Computed values

Task: estimate the DFT (PBE) result for a sheet of NbSSe.
Answer: density of states N(E) averaged over approximately E_F ± 0.2 eV 0.931 states/eV per atom and mean 2D Young's modulus 85.09 N/m

Task: estimate the DFT-LDA result for MnNiSSe [Pmc2₁] (uniaxial strain ∥ [100]: +1%, transverse dimensions constant).
Answer: density of states N(E) averaged over approximately E_F ± 0.2 eV 0.426 states/eV per atom, spin polarisation in the vicinity of the Fermi level 78.62 % and highest spin moment of any atom 3.643 μB